Calculated properties

## Ti3Co (space group P63/mmc)
TM results
remark: doubtful: it includes the strain energy of another functional's geometry
formation energy: 0.0 eV/atom

## LiC2N3 (space group Cmcm)
MACE-MPA-0+D3(BJ) (machine-learned potential) results
formation energy: -0.2 eV/atom

## InGaAl2P4 (space group P3m1)
PET-MAD-S 1.6 (machine-learned potential) results
formation energy: -0.6 eV/atom

## PtB₂ (space group Pmmn, orthorhombic)
r2SCAN results
formation energy: 0.2 eV/atom